Crystal; Space group; System; Method; Result
Ti4RhPd; P4/mmm; -; OFR2; formation energy from the elements -0.5 eV/atom
Ba2MgF6; I4/mmm; -; PBEsol; total (electronic + ionic) dielectric constant 16
IrAlCu6; P4/mmm, no. 123; -; r2SCAN+SOC; mean atomic volume 12 A^3/atom
MgZnIn; P-62m, no. 189; on the lattice of MgZnAl; r2SCAN; "phonon contribution to the basal-plane electrical resistivity at 300 K 9.546 μΩ·cm; phonon contribution to the c-axis resistivity at 300 K 8.125 μΩ·cm; λ_ep 0.393; electron mean free path λ (300 K) 12.96 nm"